Simulation summary

Crystal, System, Functional, Remark, Highest harmonic vibrational wavenumber of the guest in the rigid glass [cm^-1], "Guest harm. vib. freq. (2nd highest, glass fixed) [cm^-1]", 3rd highest guest harmonic frequency in the frozen-host approximation [cm^-1], "Guest harm. vib. freq. (4th highest, glass fixed) [cm^-1]", "Guest harm. vib. freq. (5th highest, glass fixed) [cm^-1]", "Guest harm. vib. freq. (6th highest, glass fixed) [cm^-1]"
"amorphous SiO2 of ordinary density, built by bond switching", "one H2O molecule, at one cell's bottleneck, in a ring of 8 Si and 8 O atoms, centred 2.4 Å from the nearest atom of the undisturbed glass, closest contact H to O 1.85 Å, at the transition state", r2SCAN+rVV10, the glass is a bond-switching model, 3800, 3730, 1640, 500, 410, 280